Within DFT (PBEsol), cubic molybdenum trichloride in Pm-3m (remark: doubtful: a missing or small moment may come from starting with too little spin, or none) is found to have an average DOS within approximately ±0.2 eV of the Fermi level of 1.147 states/eV per atom and a Fermi velocity averaged over the Fermi surface of 4.051 10⁵ m/s.

Within r2SCAN meta-GGA, monoclinic dimolybdenum trisulfide in P2<sub>1</sub>/m (uniaxial strain ∥ [010]: +1%) is found to have an average DOS within approximately ±0.2 eV of the Fermi level of 0.416 states/eV per atom.

Within MGGAC, tetragonal Lu<sub>4</sub>ZrAg<sub>5</sub> in P4/mmm (+5.4% [001]/[110] shear strain) is found to have an average DOS within approximately ±0.2 eV of the Fermi level of 0.789 states/eV per atom.

hexagonal palladium silicide (uniaxial strain ∥ [11-20]: -1.5%) was studied in DFT (PBEsol), where its average DOS within approximately ±0.2 eV of the Fermi level equals 0.209 states/eV per atom, its strain energy E<sub>s</sub> equals 1.101 meV atom⁻¹ and its uniaxial normal stress (compression negative) equals -1.646 GPa.

monoclinic IrNiCu<sub>3</sub>Al<sub>5</sub> in Cm (+4.5% [100]/[010] shear strain) was studied in r2SCAN meta-GGA, where its average DOS within approximately ±0.2 eV of the Fermi level equals 0.299 states/eV per atom, its strain energy E<sub>s</sub> equals 7.215 meV atom⁻¹ and its τ equals 3.707 GPa.

Within r2SCAN meta-GGA, monoclinic molybdenum diarsenide in C2/m (+2% biaxial strain parallel to (010)) is found to have an average DOS within approximately ±0.2 eV of the Fermi level of 0.336 states/eV per atom, a strain energy E<sub>s</sub> of 13.33 meV atom⁻¹ and a mean in-plane stress (negative in compression) of 6.163 GPa.

monoclinic Cu<sub>2</sub>HgSnS<sub>3</sub>Te in Cm (+3.6% [001]/[010] shear strain) was studied in DFT (PBEsol) (remark: doubtful: the average over energy may be far from the value at the Fermi level itself, and can even change the other way), where its average DOS within approximately ±0.2 eV of the Fermi level equals 0.068 states/eV per atom.

RuCoAl2 in P4/mmm was studied in WC, where its average DOS within approximately ±0.2 eV of the Fermi level equals 0.671 states/eV per atom and its Fermi velocity averaged over the Fermi surface equals 3.892 10⁵ m/s.